Computed values

Ru atom dissolved interstitially in amorphous ZnSnO₃, q = +4, ensemble mean over amorphous models, lowest-energy site in each; r2SCAN (remark: a learned potential made the glass; charge or spin leaves the guest in some cells); Bader charge of Ru 1.96 e; total spin magnetic moment 3 Bohr magnetons
rocksalt PbSe [Fm-3m], Cl_Se, at the chemical-potential limit giving the lowest formation energy, Δμ(Cl) = -2.19 eV, Δμ(Se) = -1.33 eV (elemental references); r2SCAN+rVV10 with HSE06 band edges + a hydrogenic model with r2SCAN's band mass (remark: not checked against measurements); formation energy at the VBM for charge state 0 0.31 eV
the reaction H2O* + O* → 2 OH* on Si/Ti-terminated C54-TiSi2(131) (axes a < b < c); harmonic transition-state theory on RPBE//rev-vdW-DF2; log10 of the forward reaction rate per site in s⁻¹ at unit coverages and 200 °C 7.5; log10 of the forward reaction rate per site in s⁻¹ at unit coverages and 300 °C 8.3; log10 of the forward reaction rate per site in s⁻¹ at unit coverages and 400 °C 8.9; log10 of the reverse rate coefficient in s⁻¹ per surface site at 300 °C, for unit coverages of the reacting species 5.1
N_O defect near the interface between amorphous HfO₂ and the amorphous In₃GaZn₂O₈ beneath it, 2.6 Å into the a-In₃GaZn₂O₈ from interface 1; HISS (remark: one site in one model; a metastable level in HSE06; the glass itself may hold the carrier; includes a wider rearrangement of the stack; its depth differs with its charge; the same calculation in HSE06 missed its lab check); (+4/+3) charge transition level above the VBM of amorphous In₃GaZn₂O₈ 2.65 eV; (+3/+2) charge transition level above the VBM of amorphous In₃GaZn₂O₈ 2.64 eV
HCHO(ads) → HCO(ads) + H(ads) on Rh(111) with 1.3 nm⁻² of preadsorbed hexafluoroacetylacetonate, 1.57 nm² cell, hfac: hexafluoroacetylacetonate; harmonic transition-state theory on optB88-vdW//rev-vdW-DF2 (remark: the same calculation in rev-vdW-DF2 missed its lab check on clean surfaces' barriers; any barrier to entering the layer is left out); log10 of the probability of reaction per impinging gas molecule at 300 °C, provided the layer does not block it 0.0
Mo adatom on a free-standing 1H-MoTe₂ monolayer containing a single top-layer Te vacancy, adatom arriving from the upper side, at its relaxed position, 62-atom periodic layer; r2SCAN+rVV10; absolute HOMO level on the vacuum scale, atom side -4.80 eV; E_LUMO − E_vac (atom side) -4.22 eV
CoSi [P2₁3], Sᵢ migration, highest-energy TS for 3D migration, S coordination: 3 Co + 3 Si; r2SCAN; Bader charge on S -1.27 e; Bader atomic volume of sulfur 12.9 Å^3
an N vacancy near the interface of Si3N4 on the polar faces of Al0.25Ga0.75N, 5.9 Å into the Al0.25Ga0.75N from interface 2, the N face, (000-1), of Al0.25Ga0.75N against Si3N4, total charge +1, reaction: the N vacancy + H2 → 2 H on its cations; r2SCAN + harmonic transition-state theory (remark: one path at one site in one model; only H's modes are counted, with one too many at the saddle; no tunnelling; not checked against measurements); reverse H/D kinetic isotope effect at 125 °C 0.6; reverse H/D kinetic isotope effect at 400 °C 0.7
α-cristobalite SiO₂(101) with a single-silanol density of 4.9 nm⁻², band of the O-H stretch of weakly hydrogen-bonded OH bonded to Si (2 modes per cell) at the reacting site before the step O-HfCl3* + N2H4 → O-HfCl2(NHNH2)* + HCl (earlier: HfCl4 binds at O-H and loses Cl as HCl), cell area 1.6 nm²; r2SCAN+rVV10; bond length averaged over the stretching bonds 0.963 Å; Cartesian interatomic force constant along the bond 49.1 eV/Å²; d(H···Cl/O) 2.54 Å
adsorbed CH₃CHCH₂N(CH₃)CH₃ → adsorbed CH₃CHCHN(CH₃)CH₃ + adsorbed H on θ-CuAl₂(101) with Al/Cu termination; rev-vdW-DF2 (remark: not checked against measurements); reaction energy with each species adsorbed separately 0.45 eV
Al(CH₃)F₂* fragmentation step giving AlF₂* + CH₃* on a RuAl(110) slab with an Al/Ru mixed termination; rev-vdW-DF2 (remark: this method missed its lab check); transition-state energy relative to the adsorbed reactant 0.01 eV; apparent activation energy relative to the gas-phase reactant -1.69 eV
cubic Y2O3 [Ia-3], Ge on Y's site next to Hf on Y's site, charge -1, spin 1/2, on the Y site with 6 O at a mean 2.28 Å and the Y site with 6 O at a mean 2.28 Å, about C1 symmetry; DD-PBE0 on HSE06 geometries; total spin population on the Ge atoms 0.55 electrons; total spin population on the Hf atoms 0.00 electrons; total spin population on the O atoms 0.29 electrons; total spin population on the Y atoms 0.17 electrons
3C-SiC [F-43m], C on Si's site next to O on C's site, 3C polytype, charge +2, C3v symmetry, local vibrational mode: the only one, 2-fold degenerate; r2SCAN (remark: may lie within the host's longitudinal optical band); Δω_harm (¹²C→¹³C at defect C) -20.0 cm-1
NbB₂ [P6/mmm], vacancy-mediated zirconium diffusion, on the Nb sublattice, in a pair with one Nb vacancy; PBEsol on r2SCAN geometries (remark: the same calculation in r2SCAN missed its lab check); activation energy for diffusion with a frozen-in vacancy concentration 6.33 eV
monoclinic HfO2(001) between Ti3AlC(001) electrodes, Hf atom (bonded to 7 O at 2.02 to 2.32 Å; bonded to the added O; 3.0 Å into the monoclinic HfO2(001) from the electrode's outer plane) at interstitial O (1.9 Å into the monoclinic HfO2(001) from the electrode's outer plane) in a stack; PBEsol ΔSCF on r2SCAN geometries (remark: atoms' shifts narrowly missed their lab check; one small model of the interface; the stack's own moments are left out; a final state screened by an electron from the metal, up to 1 eV under the poorly screened one; the oxide's binding energies are probably too high); Hf 4f binding-energy shift from gaseous HfF₄ (Fermi-level reference for the solid, vacuum-level reference for the gas) -8.25 eV
amorphous gallium zinc oxide with an atomic Ga:Zn ratio of 2:1, Zn atom (bonded to 4 O; 3.91 Å from the defect) at an O vacancy (charge 0; the missing O was bonded to 2 Ga and 1 Zn; nearest metals Zn at 1.6 Å, Ga at 1.7 Å, Ga at 2.4 Å, Ga at 3.1 Å and Ga at 3.2 Å); r2SCAN (remark: such values missed their lab check; a learned potential made the glass); nuclear quadrupole coupling constant C_Q of ⁶⁷Zn -23.9 MHz; electric-field-gradient (EFG) asymmetry η 0.14